Calculated properties

DFT (PBEsol) run on orthorhombic GeSc2S4 in Cmme, no. 67 (remark: doubtful: it relaxed to a cell whose proportions differ from the given one's by over 8%) finished: CBM effective mass = 0.51 m₀
rVV10 run on triclinic C6F8O4 in P-1, no. 2, +3% strain along the [100] axis, no transverse cell relaxation (remark: doubtful) finished: CBM effective mass = 6.10 m₀
r2SCAN+D3(BJ) run on SrHOI in P63mc finished: CBM effective mass = 0.36 m₀
HLE17 run on CaGaF5 in Immm finished: CBM effective mass = 0.73 m₀
DFT (PBEsol) run on triclinic ordered Rb0.5K0.5HSO3 in P1, no. 1, uniaxial [001] strain of -1.5% finished: CBM effective mass = 1.35 m₀
r2SCAN+D3(BJ) run on C18H12Br4 in P-1, +2.4% biaxial strain in the (001) plane, other dimensions held (remark: doubtful) finished: CBM effective mass = 0.70 m₀
HSE06+D3(BJ) run on monoclinic CCl3F3Ge in C2/m, no. 12, same cell size and shape as CCl3F3Si (remark: doubtful) finished: CBM effective mass = 2.08 m₀
r2SCAN+D3(BJ) run on triclinic tetrathiafulvalene (C6H4S4), at 4.5 gigapascals (remark: doubtful: the cell isn't fully relaxed) finished: CBM effective mass = 1.93 m₀
r2SCAN+D3(BJ) run on triclinic C7H5NO5 in P-1, no. 2 (remark: doubtful) finished: CBM effective mass = 3.50 m₀
r2SCAN meta-GGA run on triclinic C18H10Cl2O2S2 in P-1, no. 2, uniaxial [100] strain of +0.75% finished: CBM effective mass = 5.41 m₀
DFT (PBEsol) run on orthorhombic trilithium tantalate in Pmn21, no. 31 finished: CBM effective mass = 0.66 m₀
DFT (PBEsol) run on BAl3P2As2 in Cmm2 finished: CBM effective mass = 0.24 m₀
HSE06+D3(BJ) run on monoclinic auric chloride in P21/c, no. 14, at 8 gigapascals finished: CBM effective mass = 1.30 m₀
MGGAC run on tetragonal scandium orthoniobate in P-4m2, no. 115 (remark: doubtful) finished: CBM effective mass = 0.71 m₀
SCAN run on rhombohedral PbZrMg2O6 in R3, no. 146, (0001) biaxial strain, ε_∥ = +3%, ε_⊥ = 0 finished: CBM effective mass = 0.55 m₀
r2SCAN meta-GGA run on Rb3NaAu2Sb2 in Pm, on the lattice of K3NaAu2Sb2 finished: CBM effective mass = 0.33 m₀